compound, symmetry, system, method, remark, result
InNi2O4, I41/amd, "Ni-site Mg (Mg_Ni), 1 of 8 replaced", r²SCAN, -, density of states within about 0.4 eV of the Fermi energy 0.277 states/eV per atom; DOS spin polarization near EF 94.52 %; M_tot per cell 10 μB; largest local magnetic moment (spin contribution) 1.558 μB
Al7As8In, Pmm2, -, r²SCAN, -, cell parameter a 4.050 angstrom; b lattice parameter 8.102 angstrom; cell parameter along the c axis 11.46 angstrom
YSc2Rh3, P4/mmm, "Ir substituting for Rh (13-fold site), 1 in 12", rMS-RPBEl, -, density of states within about 0.4 eV of the Fermi energy 0.412 states/eV per atom
Ag2GeS2Te (100) surface, Imm2, 4.1 Å slab, HISS, -, calculated minimum direct band gap 2.683 eV
Ba2NiP, R3m, -, r²SCAN, -, density of states within about 0.4 eV of the Fermi energy 0.602 states/eV per atom
chromium diboride (11-20) surface, R-3m, 8.7 Å slab, GGA-PBEsol, -, mean nearest-neighbour distance 1.824 angstrom; slab thickness d between the centres of the outermost atoms 7.419 angstrom; min. internuclear distance 1.632 angstrom
C2Hf4InZn (11-20) surface, P-6m2, 8.2 Å slab, GGA-PBEsol, -, density of states within about 0.2 eV of the Fermi energy 0.660 states/eV per atom
Hf2S8TiZr, P3m1, -, DD-RSH-CAM, -, calculated largest energy gap near the Fermi level 1.414 eV; calculated ε(lowest unoccupied) − ε(highest occupied) 1.414 eV
CuAl8, I4/mmm, "(110) surface, 11.9 Å film", HISS, doubtful: it includes the strain energy of another functional's geometry, γ_surf 1.10 J m-2
Bi2CaS4, R-3m, "two-dimensional crystal, 1L", SevenNet-0+D3(BJ) (machine-learned potential), -, formation energy -0.95 eV atom⁻¹
Co11Pb3Si2, P4/mmm, -, LDA, -, formation energy 0.14 eV atom⁻¹
Sc2SeSi, R-3m, -, HSE12s, -, calculated band gap Eg 0.00 eV